First-principles data

amorphous phase of SiO2, reaction Si-O + H2S → Si-SH + H-O of one molecule with one Si-O bond, at one 1.62 Å bond picked as typical, with the attacked Si bonded to 4 O, and the leaving O to 2 Si at an angle of 142° to the bond by r2SCAN+rVV10 (remark: not checked against measurements; a learned potential made the glass) → ΔE(free molecule + empty glass → pre-reaction complex) -0.35 eV
a-InGaZnO4 (cooling rate 3 K/ps), O atom (bonded to 1 Ga and 2 Zn; to 1 In, 1 Ga and 2 Zn without the defect; 1.67 Å from the defect) at interstitial H (charge +1; as a hydroxyl; nearest metals Ga at 2.4 Å, In at 2.6 Å, Zn at 2.7 Å, Zn at 2.7 Å and Ga at 2.9 Å) by LAK on r2SCAN geometries (remark: such values missed their lab check; a learned potential made the glass) → ¹⁷O C_Q 3.53 MHz